DFT results

DFT (PBE) predicts that N_i[0] in half-Heusler YNiBi (24-atom supercell, referenced to the pure elements) (remark: doubtful: it includes the strain energy of another functional's geometry) has an energy of formation of 1.6 eV.
SCAN predicts that V_Ga[0] (site 2 of 3) in Ga3Al3P2As4 in P3m1 (36-atom supercell, referenced to the pure elements) (remark: doubtful: it includes the strain energy of another functional's geometry) has an energy of formation of 3.6 eV.